Computed values

triclinic RbBiMn2Cl8 (P-1) by r²SCAN+U+rVV10 -> electron DOS mass m_de 3.7 m_0, CB effective density of states at 300 K 1.8e+20 cm⁻³, energy difference from the first conduction band to the next with the same spin 0.15 eV, hole eff. mass 23 m_0, m*_DOS,h 10 m_0, VB effective density of states at 300 K 8.4e+20 cm⁻³
trigonal Zr2N2Se (P-3m1) by r2SCAN -> electron DOS mass m_de 0.71 m_0, CB effective density of states at 300 K 1.5e+19 cm⁻³, energy separation between the two lowest conduction bands 1.72 eV, hole eff. mass 0.54 m_0, m*_DOS,h 0.53 m_0, VB effective density of states at 300 K 9.7e+18 cm⁻³
orthorhombic Sr3CdBr8 (C222) by r²SCAN+rVV10 -> electron DOS mass m_de 0.66 m_0, CB effective density of states at 300 K 1.3e+19 cm⁻³, energy separation between the two lowest conduction bands 1.50 eV, hole eff. mass 3.3 m_0, m*_DOS,h 6.3 m_0, VB effective density of states at 300 K 3.9e+20 cm⁻³
monoclinic C14H12Cl2Te2 (C2/c) by r²SCAN+rVV10 -> electron DOS mass m_de 3.1 m_0, CB effective density of states at 300 K 1.3e+20 cm⁻³, energy separation between the two lowest conduction bands 0.21 eV, hole eff. mass 8.9 m_0, m*_DOS,h 7.2 m_0, VB effective density of states at 300 K 4.9e+20 cm⁻³
rhombohedral Nb2Ru3Si2 (R3m) by r2SCAN -> electron DOS mass m_de 0.66 m_0, CB effective density of states at 300 K 1.3e+19 cm⁻³, energy separation between the two lowest conduction bands 1.09 eV, hole eff. mass 0.62 m_0, m*_DOS,h 1.5 m_0, VB effective density of states at 300 K 4.8e+19 cm⁻³
monoclinic CsReOF6 (P2_1/c) by r2SCAN -> electron DOS mass m_de 33 m_0, CB effective density of states at 300 K 4.7e+21 cm⁻³, energy separation between the two lowest conduction bands 0.00 eV, m*_DOS,h 48 m_0, VB effective density of states at 300 K 8.5e+21 cm⁻³, energy separation between the two highest valence bands 0.00 eV
tetragonal FrNaCl2 (P4/nmm) by r²SCAN+rVV10 -> electron DOS mass m_de 0.37 m_0, CB effective density of states at 300 K 5.7e+18 cm⁻³, energy separation between the two lowest conduction bands 0.98 eV, hole eff. mass 2.5 m_0, m*_DOS,h 12 m_0, VB effective density of states at 300 K 1.1e+21 cm⁻³
triclinic KAuI6 (P-1) by r²SCAN+rVV10 -> electron DOS mass m_de 1.7 m_0, CB effective density of states at 300 K 5.3e+19 cm⁻³, energy separation between the two lowest conduction bands 0.87 eV, hole eff. mass 1.5 m_0, m*_DOS,h 1.8 m_0, VB effective density of states at 300 K 6.2e+19 cm⁻³
monoclinic Na2PbNpS4 (P2/m) by r2SCAN -> electron DOS mass m_de 16 m_0, CB effective density of states at 300 K 1.6e+21 cm⁻³, energy difference from the first conduction band to the next with the same spin 0.03 eV, hole eff. mass 0.96 m_0, m*_DOS,h 1.4 m_0, VB effective density of states at 300 K 4.2e+19 cm⁻³
monoclinic Rb3Ho2SbTe6 (C2/m) by r²SCAN+rVV10 -> electron DOS mass m_de 2.5 m_0, CB effective density of states at 300 K 9.7e+19 cm⁻³, energy separation between the two lowest conduction bands 0.07 eV, hole eff. mass 1.2 m_0, m*_DOS,h 5.1 m_0, VB effective density of states at 300 K 2.9e+20 cm⁻³
monoclinic MgCr3O9 (Cc) by r²SCAN+U -> electron DOS mass m_de 7.6 m_0, CB effective density of states at 300 K 5.3e+20 cm⁻³, energy difference from the first conduction band to the next with the same spin 0.21 eV, m*_DOS,h 17 m_0, VB effective density of states at 300 K 1.7e+21 cm⁻³, valence-band separation E_v1 − E_v2 within the VBM spin channel 0.05 eV
Rb2U3ZrO12 (R-3m) by r2SCAN -> electron DOS mass m_de 13 m_0, CB effective density of states at 300 K 1.2e+21 cm⁻³, energy separation between the two lowest conduction bands 0.02 eV, hole eff. mass 2.6 m_0, m*_DOS,h 7.2 m_0, VB effective density of states at 300 K 4.9e+20 cm⁻³
Fr3AlF6 (Fm-3m) by r2SCAN -> electron DOS mass m_de 0.37 m_0, CB effective density of states at 300 K 5.7e+18 cm⁻³, energy separation between the two lowest conduction bands 1.46 eV, energy separation between the two highest valence bands 0.00 eV
monoclinic Rb3Ni2PaO6 (C2/m) by r²SCAN+U -> electron DOS mass m_de 15 m_0, CB effective density of states at 300 K 1.5e+21 cm⁻³, energy difference from the first conduction band to the next with the same spin 0.10 eV, E_CBM(opposite spin) − E_CBM 0.01 eV, hole eff. mass 4.0 m_0, m*_DOS,h 3.2 m_0
tetragonal Cs2PtBr2F4 (I4/mmm) by r²SCAN+rVV10 -> electron DOS mass m_de 1.2 m_0, CB effective density of states at 300 K 3.2e+19 cm⁻³, energy separation between the two lowest conduction bands 1.33 eV, hole eff. mass 2.2 m_0, m*_DOS,h 3.6 m_0, VB effective density of states at 300 K 1.7e+20 cm⁻³
rhombohedral Sn3(AsO4)F3 (R3) by r2SCAN -> electron DOS mass m_de 4.6 m_0, CB effective density of states at 300 K 2.4e+20 cm⁻³, energy separation between the two lowest conduction bands 0.30 eV, hole eff. mass 4.2 m_0, m*_DOS,h 9.6 m_0, VB effective density of states at 300 K 7.5e+20 cm⁻³
hexagonal CePuH2I4 (P-6m2) by r²SCAN+rVV10 -> electron DOS mass m_de 6.3 m_0, CB effective density of states at 300 K 3.9e+20 cm⁻³, energy difference from the first conduction band to the next with the same spin 0.11 eV, m*_DOS,h 14 m_0, VB effective density of states at 300 K 1.3e+21 cm⁻³, valence-band separation E_v1 − E_v2 within the VBM spin channel 0.39 eV
BaGe2 (P4332) by r2SCAN -> electron DOS mass m_de 2.6 m_0, CB effective density of states at 300 K 1.1e+20 cm⁻³, energy separation between the two lowest conduction bands 0.00 eV, hole eff. mass 0.26 m_0, m*_DOS,h 0.84 m_0, VB effective density of states at 300 K 1.9e+19 cm⁻³
Ti11O18 (P1) by r²SCAN+U -> electron DOS mass m_de 1.9 m_0, CB effective density of states at 300 K 6.4e+19 cm⁻³, energy difference from the first conduction band to the next with the same spin 0.08 eV, E_CBM(opposite spin) − E_CBM 0.06 eV, hole eff. mass 13 m_0, m*_DOS,h 10 m_0
TlSr2ScO5 (Ima2) by r2SCAN -> electron DOS mass m_de 0.57 m_0, CB effective density of states at 300 K 1.1e+19 cm⁻³, energy separation between the two lowest conduction bands 1.73 eV, hole eff. mass 1.3 m_0, m*_DOS,h 3.0 m_0, VB effective density of states at 300 K 1.3e+20 cm⁻³
monoclinic Ca3Si2As4 (C2/c) by r2SCAN -> electron DOS mass m_de 0.83 m_0, CB effective density of states at 300 K 1.9e+19 cm⁻³, energy separation between the two lowest conduction bands 0.83 eV, hole eff. mass 0.46 m_0, m*_DOS,h 0.61 m_0, VB effective density of states at 300 K 1.2e+19 cm⁻³
rhombohedral Rb3CeHo3Se8 (R-3m) by r²SCAN+rVV10 -> electron DOS mass m_de 29 m_0, CB effective density of states at 300 K 3.9e+21 cm⁻³, energy separation between the two lowest conduction bands 0.18 eV, hole eff. mass 1.1 m_0, m*_DOS,h 2.3 m_0, VB effective density of states at 300 K 8.8e+19 cm⁻³
monoclinic Li3Sr2US6 (C2/m) by r2SCAN -> electron DOS mass m_de 14 m_0, CB effective density of states at 300 K 1.3e+21 cm⁻³, energy difference from the first conduction band to the next with the same spin 0.00 eV, m*_DOS,h 24 m_0, VB effective density of states at 300 K 2.9e+21 cm⁻³, valence-band separation E_v1 − E_v2 within the VBM spin channel 0.53 eV
monoclinic MgAl6O10 (Cm) by r2SCAN -> electron DOS mass m_de 0.52 m_0, CB effective density of states at 300 K 9.4e+18 cm⁻³, energy separation between the two lowest conduction bands 0.33 eV, hole eff. mass 3.9 m_0, m*_DOS,h 4.6 m_0, VB effective density of states at 300 K 2.5e+20 cm⁻³